At the PET-OMat-S (machine-learned potential) level, the (110) facet of Ru-Ir compound RuIr5 [No. 123] (5.7-Å-thick slab) shows a surface energy of 3.00 J m⁻².
According to PBEsol+D3, the (11-20) facet of Ca2LuSbO6 [No. 148] (5.7-Å-thick slab) (remark: doubtful: it includes the strain energy of another functional's geometry) has a surface energy of 1.47 J m⁻².
At the LDA level, the (110) surface of RuWO5 [Pmma] (4.0 Å film) (remark: doubtful: it includes the strain energy of another functional's geometry) shows a surface energy of 1.72 J m⁻².
At the MACE-MPA-0 (machine-learned potential) level, the (010) facet of Sc2TiRu3Si3 (scandium titanium ruthenium silicide) [No. 38] (17.4-Å-thick slab) shows a surface energy of 2.05 J m⁻².